Compound, Symmetry, Case, Theory, Ionization potential (IP) [eV]
Sn3Ge, P3m1, "(11-20) facet, hydrogen-terminated film, 4.5 Å thick", DFT-PBE, 5.3
B1 RbCl, -, "(001) facet, 13.1 Å thick", HSE06@PBE, 7.1
M'-YTaO4, P2/c, "(010) facet, 16.3 Å thick", DFT-PBEsol, 7.6
CsRbI2, -, "(11-20) surface slab, ~11 Å slab cut parallel to the {110} planes of the cubic parent structure", DFT-HSE06, 5.9